DFT results

A neutral O monovacancy in α-UOF4 (cell size N_atoms = 36) was studied in DFT-HSE06, where its calculated occupied-unoccupied gap equals 0.080 eV, its net magnetic moment of the simulation cell (spin only) equals 2 μ_B and its maximum atom-resolved spin moment equals 0.841 μ_B.
Within r²SCAN0, Ca-site In (site 2 of 2) in two-layer pseudowollastonite (CaSiO3) (substitution level 1/6) is found to have a calculated maximum gap around the Fermi energy of 3.058 eV, a calculated occupied-unoccupied gap of 2.587 eV, a net magnetic moment of the simulation cell (spin only) of 1 μ_B and a maximum atom-resolved spin moment of 0.227 μ_B.
A (0 0 1) slab of orthorhombic TiNiP [Pnma] (6.9 Å thin film) was studied in DFT-PBEsol, where its density of states within about 0.2 eV of the Fermi energy equals 0.853 states/eV per atom, its spin polarization near the Fermi level equals 8.53 % and its maximum atom-resolved spin moment equals 0.455 μ_B.
Within vdW-DF2, a neutral Hf-on-Ga antisite in orthorhombic Hf3Co3Ga [Cmcm] (cell size N_atoms = 42) is found to have a density of states within about 0.4 eV of the Fermi energy of 0.842 states/eV per atom.
A neutral Ge monovacancy in orthorhombic HfPtGe [Pnma] (24-site supercell, all Δμ = 0 relative to the elemental phases) was studied in rSCAN (remark: doubtful: it includes the strain energy of another functional's geometry), where its energy of formation equals 2.11 eV.
Within DFT-r2SCAN, tetragonal EuNiGe3 [I4mm] is found to have a ΔE_f of -0.54 eV/atom.
Within DFT-HSE06, a (0001) slab of hexagonal YH3O3 [P63/m] (3.5 Å thin film) is found to have a geometric slab thickness excluding atomic radii of 4.020 Å and a closest atom–atom distance of 0.957 Å.
Within DFT-HSE06, the (010) surface of Y3Au4Ga2 [C2/m] (9.0 Å film) is found to have a vacuum work function of 3.98 eV.
Within HISS, a (11-20) slab of trigonal SrLaZn2Si2 [P-3m1] (6.3 Å thin film) is found to have a density of states within about 0.2 eV of the Fermi energy of 0.282 states/eV per atom.
Sr-site In (4-fold site) in orthorhombic SrHfO3 [Cmcm] (substitution level 1/8) was studied in r²SCAN+D3(BJ) (remark: doubtful: it includes the strain energy of another functional's geometry), where its substitution energy E_sub equals 5.54 eV.
A (1 0 1) slab of tetragonal Cs2VCl4Br2 [I4/mmm] (11.9 Å thin film) was studied in DFT-HSE06, where its total magnetic moment per atom equals 0.11 Bohr magnetons per atom.
Within DFT-PBEsol, a (110) film of ScZrPtPd (approximately 9 Å thick) is found to have a cell length a of 4.649 Å, a lattice constant b of 6.574 Å, an average nearest-neighbor distance ⟨d_NN⟩ of 2.704 Å and a thickness between the outermost atoms of 7.289 Å.